According to r2SCAN meta-GGA, the (010) surface of ordered In0.75Ga0.25Te (P-1) (20.9 Å thick) has a density of states within about 0.2 eV of the Fermi energy of 0.325 states/eV per atom.
At the DFT (PBE) level, Te3SeO12 (P-1) shows an electron effective mass of 0.75 mₑ.